First-principles data

At the PET-OMat-S (machine-learned potential) level, Pb7S4Se3 [R3m] shows an energy of formation of -0.56 eV per atom.
At the r2SCAN level, SnWO5 [Pmc21] (-1% uniaxial strain along [001]) shows a hole mass (harmonic mean over directions) of 4.584 m_e, an energy relative to the unstrained cell of 0.205 meV/atom and a uniaxial stress, positive in tension of -0.375 GPa.
At the PBEsol level, Co2Pd2SiGe [P3m1] (-1.5% uniaxial strain along [0001]) shows a lattice constant a of 4.026 Å, a lattice constant c of 5.416 Å, a density of 9.422 g/cm³, a mean distance to the nearest neighbour of 2.391 Å, a shortest distance from Si to its first shell of neighbours of 2.326 Å and a longest distance from Si to its first shell of neighbours of 2.326 Å.
According to SevenNet-l3i5+D3(BJ) (machine-learned potential), tetragonal ScInN2 [P-4m2] (+1% biaxial strain in the (001) plane) has an energy relative to the unstrained cell of 1.086 meV/atom and a mean in-plane stress, positive in tension of 1.158 GPa.
At the MACE-MPA-0 (machine-learned potential) level, rhombohedral Mg4TeSe3 [R3m] (remark: without LO-TO splitting) shows a top optical phonon of 305 cm⁻¹.
According to MACE-MPA-0 (machine-learned potential), CoFe3 [P4/mmm] (remark: without LO-TO splitting) has a top optical phonon of 252 cm⁻¹.
According to PBEsol, tetragonal PNbS4 [I-4] (+2% biaxial strain in the (001) plane) has a strain normal to the (001) plane of -2.098 %.
At the PBE level, an ultrathin sheet of WSSe shows a calculated smallest direct gap of 1.835 eV.
At the PET-OMat-S (machine-learned potential) level, cubic Fe3Ge [Pm-3m] shows an energy of formation of -0.10 eV per atom.
At the r2SCAN+rVV10 level, Ga2BiBr [P-6m2] shows a density of states within about 0.2 eV of the Fermi level of 0.244 states/eV per atom.
At the PBE level, trigonal AlGaInP3 [P3m1] (+2% biaxial strain in the (10-10) plane) shows an energy relative to the unstrained cell of 7.818 meV/atom and a mean in-plane stress, positive in tension of 2.744 GPa.
According to r2SCAN, tetragonal Cd4CCl4 [I4/mmm] has a volume of 19.4 Å³ per atom.